Simulation summary

[r2SCAN] lead zirconium oxide (PbZrO4) (space group I4_1md): ⟨V_Bader⟩(Pb) = 13.8 Å3, ⟨V_Bader⟩(Zr) = 10.2 Å3, ⟨V_Bader⟩(O) = 14.2 Å3